Computed values

Compound & Symmetry & Theory & Valence spin splitting [meV] & Valence spin splitting coefficient α [eV Å] & Conduction spin splitting [meV] & Conduction spin splitting coefficient α [eV Å] \\
\hline
MgInCl$_{3}$ & Pnma & r2SCAN+SOC & 0.00 & 0.00 & 0.00 & 0.00 \\